Calculated properties

crystal & space group & system & theory & result \\
\hline
Hf$_3$WAl$_8$ & #8 & - & DFT-PBEsol & DOS within ~0.4 eV of E$_F$ 0.477 states/eV per atom \\
HgZn$_4$SeTe$_4$ & #8 & (010) surface, 6.4 Å film & DFT-HSE06 & average nearest-neighbor distance 2.562 Å; extent of the slab's atomic coordinates along the surface normal 5.025 Å; shortest interatomic distance d$_{min}$ 2.407 Å \\
Li$_4$Sr$_3$Ge$_2$N$_6$ & #12 & - & DSH & theoretical maximum gap around the Fermi energy 4.019 eV; theoretical HOMO-LUMO gap 4.019 eV \\
La$_3$YSb$_3$Bi & #71 & - & DFT-r2SCAN & energy relative to the composition-weighted average of La$_4$Sb$_3$Bi and Y$_4$Sb$_3$Bi in their I4/mmm forms 18.60 meV per atom \\